Calculated properties

Q: What does r2SCAN + spin-orbit coupling + Boltzmann transport with a constant mean free path give for La$_{2}$Au [Pnma] (r2SCAN-relaxed structure, b < a < c) (remark: the same calculation in r2SCAN missed its lab check; a component's sign depends on the scattering that is assumed; so anisotropic that a polycrystal's value can lie far from the mean)?
A: The ordinary low-field Hall coefficient R$_{H}$ for B ∥ a at 295 K (negative for electrons) is 3.90 ×10⁻¹⁰ m³/C, the low-field ordinary Hall constant at 295 K for a field applied along the b direction (positive if hole-like) is 7.04 ×10⁻¹⁰ m³/C, the ordinary Hall resistivity per unit field ρ$_{H}$/B at 295 K for weak B along c (negative for electron-like conduction) is -0.643 ×10⁻¹⁰ m³/C and the directionally averaged low-field Hall coefficient R$_{0}$ at T = 295 K is 3.43 ×10⁻¹⁰ m³/C.